{"formula": "VMo", "sg": "Pmmn", "case": "(100) slab, d_slab = 9.2 Å", "xc": "DFT-PBEsol", "electronic density of states near the Fermi level (within about 0.2 eV) [states/eV per atom]": 1.059}
{"formula": "SrCd2Ge2", "sg": "I4/mmm", "case": "neutral C interstitial, 25-atom cell", "xc": "DFT-PBEsol", "electronic density of states near the Fermi level (within about 0.4 eV) [states/eV per atom]": 0.347}
{"formula": "SrPd3P", "sg": "C2/m", "case": "neutral native P interstitial (P_i), 30-atom supercell", "xc": "DFT (r2SCAN)", "greatest distance moved by any host atom [Å]": 1.384}
{"formula": "TiMo3S8", "sg": "Pmm2", "case": "neutral S vacancy defect (Vac_S) (site 1 of 4), 24-atom supercell", "xc": "rVV10", "electronic density of states near the Fermi level (within about 0.4 eV) [states/eV per atom]": 0.253}